With LAK, we obtain for PbSiGe2 [Pmm2] (-1.5% biaxial strain in the (001) plane) a density of states N(E) averaged over approximately EF ± 0.2 eV of 0.049 states/eV per atom.

Calculations on CuIn6Sb2 [P-62m] with PET-OMat-S (machine-learned potential) yield a volume of 26 Å³/atom.

Calculations on FeNbGe2 [Pmmn] (spins up-up-down-down) with GGA-PBEsol yield a mean nearest-neighbor separation of 2.541 Å.

Calculations on MoP [P-6m2] (+2.4% shear strain between [11-20] and [0001]) with r²SCAN yield a density of states N(E) averaged over approximately EF ± 0.2 eV of 0.376 states/eV per atom, a mean Fermi velocity ⟨vF⟩ of 6.343 10⁵ m/s, a strain energy of 4.578 meV/atom and a τ of 4.221 GPa.

Calculations on C6H8N2O2 [P21/c] (-1.2% biaxial strain in the (001) plane) with r2SCAN+D4 yield a harmonic mean of the directional hole effective masses of 2.813 m_e.

Calculations on Cl3 Pb1 Rb1 [R-3] with GGA-PBEsol yield a volume of 35 Å³/atom.

Calculations on Ni5 Ta3 [Cmmm] with GGA-PBEsol yield a crystallographic density Dx of 13.37 g/cm^3, a mean nearest-neighbor separation of 2.570 Å, a length of lattice vector a of 7.458 Å, a length of lattice vector b of 7.706 Å, a c lattice constant of 3.616 Å and a Ni-site bond length averaged over the 12 nearest neighbours of 2.633 Å.

Calculations on Gd1 N1 Sc2 Zn1 [P4/mmm] (external pressure of 2.5 GPa) with LDA+U yield a density of states N(E) averaged over approximately EF ± 0.2 eV of 0.768 states/eV per atom, a spin polarization around the Fermi energy of -19.23 % and a highest spin magnetic moment among all atomic sites of 6.960 μ_B.

Calculations on Co1 Fe3 Ni4 Pt4 [Pmm2] with GGA-PBEsol yield a volume of 12 Å³/atom.

With r²SCAN, we obtain for chalcopyrite CuGaS₂ [I-42d] (remark: doubtful: two programs disagree under PBEsol) a calculated direct band gap of 1.255 eV. Measurements on CuGaS2 (I-42d) find a band gap of 2.4 eV.

With GGA-PBEsol, we obtain for Fe1 Ir3 Mn4 [I4/mmm] a density of states N(E) averaged over approximately EF ± 0.2 eV of 0.783 states/eV per atom, a spin polarization around the Fermi energy of 76.31 %, a highest spin magnetic moment among all atomic sites of 2.961 μ_B and a μ_orb of the most magnetic element of 0.087 μ_B.

With GGA-PBEsol, we obtain for Ca1 O4 Se1 [I4₁/a] a static dielectric constant κ of 11.